{"formula": "wurtzite Si0.5Ge0.5", "sg": "P63mc", "xc": "PBE0", "theoretical direct gap Eg,dir [eV]": 1.638}
{"formula": "rubidium hexafluoroarsenate (RbAsF6)", "sg": "R-3", "xc": "DFT-LDA", "remark": "doubtful: it includes the strain energy of another functional's geometry", "E_f [eV/atom]": -2.6}